First-principles data

orthorhombic FeRu₃Ga₁₂ (Amm2) ((001) biaxial strain, ε∥ = +3.6%, ε⊥ = 0) was studied in PET-MAD-S 1.6 (machine-learned potential), where its strain-induced change in total energy equals 31.44 meV per atom and its average in-plane stress (tensile positive) equals 7.628 GPa.